Calculated properties

[PBEsol] Y4AlCl5 [C2/m]: B0 = 22 GPa
[LDA] aluminum silicide (Al12Si) [Im-3, No. 204], (001) surface plane, t_film = 11.4 Å (remark: doubtful: it includes the strain energy of another functional's geometry): surface energy = 1.01 J/m^2
[r2SCAN] tetragonal SrHfO3 [I4/mcm, No. 140], Ru on the Hf site (RuHf), site fraction 1/6: unit-cell parameter a = 5.708 Å, unit-cell edge length c = 8.231 Å, avg. dopant–NN distance (6 neighbors) = 1.999 Å, relative change in volume per atom = -1.958 %
[PBEsol] tantalum cobalt boride (TaCo2B4) [Immm, No. 71], neutral O in an interstitial position (O_i), vs. pure elements, 35 atoms/cell: E_f = 3.17 eV
[HSE06+D3(BJ)] silver rhodium bromide (Ag2RhBr6) [P-31m, No. 162] (remark: doubtful: it includes the strain energy of another functional's geometry): ΔHf = -0.57 eV atom⁻¹
[HSE06] potassium mercury thallium telluride (KHgTlTe) [F-43m, No. 216], (110) surface plane, t_film = 8.5 Å (remark: doubtful: the cells may differ in a second way, such as a distortion that only some of them made, so their differences needn't come from the stated change): IP = 4.19 eV
[rVV10] calcium carbide (CaC6) [P6_3/mmc, No. 194] (remark: doubtful: it includes the strain energy of another functional's geometry): ΔHf = -0.16 eV atom⁻¹
[BEEF-vdW] lanthanum gold zinc arsenide (LaAuZnAs2) [P3m1, No. 156], In on the Zn site (InZn), site fraction 1/9 (remark: doubtful): DOS within ~0.4 eV of EF = 0.210 states/eV per atom
[PBEsol] L12 CrPt3 [Pm-3m], Sn substituting for Pt, 1 in 24: DOS within ~0.4 eV of EF = 0.969 states/eV per atom, spin polarisation in the vicinity of the Fermi level = 67.03 %, largest local magnetic moment (spin contribution) = 2.837 μ_B
[r2SCAN] barium palladium germanide (BaPd4Ge4) [I4/m, No. 87], (001) surface plane, t_film = 9.5 Å: DOS within ~0.2 eV of EF = 0.576 states/eV per atom
[HISS] FeRh2Al8, (001) film, about 11 Å thick (on the ordered crystal's own axes), with Ga for the outermost Al: DOS within ~0.2 eV of EF = 0.217 states/eV per atom, largest local magnetic moment (spin contribution) = 2.406 μ_B
[PBEsol] gold antimonide (Au5Sb3) [Pmm2, No. 25] (remark: doubtful): DOS within ~0.4 eV of EF = 0.350 states/eV per atom
[r²SCAN+D3(BJ)+SOC] intermetallic Ir7Rh2 [P-31m, No. 162], (11-20) surface plane, t_film = 4.7 Å (remark: doubtful: it includes the strain energy of another functional's geometry): surface energy = 3.39 J/m^2
[OFR2] Pd2Sn [Pnma], In substituting for Sn, 1 in 8: DOS within ~0.4 eV of EF = 0.342 states/eV per atom
[BEEF-vdW] CsB2TaO6 [Pmn2_1, No. 31], Re on the Ta site (ReTa), site fraction 1/4: cell spin magnetic moment = 1.999 μ_B, largest local magnetic moment (spin contribution) = 1.424 μ_B
[HSEsol] hafnium titanium nitride (HfTiN) [P3m1, No. 156], (11-20) surface plane, t_film = 15.5 Å: workfunction = 3.11 eV
[r2SCAN] Ruddlesden–Popper Sr3V2O7: DOS within ~0.4 eV of EF = 0.329 states/eV per atom
[HSE06] In4Al3As6Sb [Cm, No. 8], neutral In vacancy (VIn) (site 1 of 4), supercell size: 42 atoms: calculated energy of the lowest unoccupied state relative to the highest occupied state = 0.000 eV
[PBEsol] barium ruthenium iridium oxide (BaRuIrO6) [P312, No. 149]: net magnetic moment μ = 0.11 μB per atom
[r2SCAN] intermetallic Zr3PtPd2Zn3 [P-62m, No. 189], (10-10) surface plane, t_film = 18.5 Å: mean nearest-neighbour distance = 2.662 Å, film thickness (nucleus to nucleus) = 16.79 Å, minimum atomic pair distance r_min = 2.590 Å
[PET-OMat-S (machine-learned potential)] Cd8Se3Te5 [Cm], Hg substituting for Cd (site 5 of 5), 1 in 16: energy of substitution = 0.69 eV
[PBEsol] nickel silver gold carbide (Ni9Ag2AuC3) [P-3m1, No. 164]: DOS within ~0.4 eV of EF = 0.809 states/eV per atom, spin polarisation in the vicinity of the Fermi level = -6.63 %, largest local magnetic moment (spin contribution) = 0.177 μ_B, enthalpy of mixing ΔH_mix from the Pm-3m end members Ni3AuC and Ni3AgC = -0.726 meV/atom
[HSE06] intermetallic Y4PdZn2Al [R-3m, No. 166], (10-10) surface plane, t_film = 4.3 Å: workfunction = 3.13 eV
[optB88-vdW] intermetallic Mg7Sn [I4/mmm, No. 139], (100) surface plane, t_film = 11.2 Å: calculated electronic band gap = 0.00 eV
[r2SCAN] Pb8S7Se [Cmmm, No. 65]: calculated max. energy gap near EF = 0.510 eV, calculated energy of the lowest unoccupied state relative to the highest occupied state = 0.510 eV
[r2SCAN] tantalum niobium germanide (TaNb4Ge3) [I4/mcm, No. 140]: volume per atom = 16.7 Å³ per atom
[r2SCAN] intermetallic SrCa2Ga2 [I4/mmm, No. 139], Ta on the Sr site (TaSr), site fraction 1/5: DOS within ~0.4 eV of EF = 0.695 states/eV per atom
[r²SCAN+SOC] L12 AuCu3, (311) surface plane, t_film = 5.6 Å (remark: doubtful: it includes the strain energy of another functional's geometry): surface energy = 1.63 J/m^2
[r²SCAN+D3(BJ)] Zr3TiSeTe7 [P3m1, No. 156], neutral Zr vacancy (VZr) (site 3 of 3), vs. pure elements, 36 atoms/cell: E_f = 5.44 eV
[PET-OMat-S (machine-learned potential)] intermetallic Sc3Ga [Pm-3m, No. 221], (111) surface plane, t_film = 10.0 Å: surface energy = 1.14 J/m^2
[r2SCAN] Ba9BiAs2O3 [P-3m1, No. 164]: volume per atom = 30.6 Å³ per atom
[r²SCAN+D3(BJ)] nevskite (BiSe) [P-3m1, No. 164], vanadium on the Bi site (site 1 of 3), site fraction 1/18: unit-cell parameter a = 4.155 Å, unit-cell edge length c = 23.54 Å, avg. dopant–NN distance (6 neighbors) = 2.699 Å, relative change in volume per atom = -2.122 %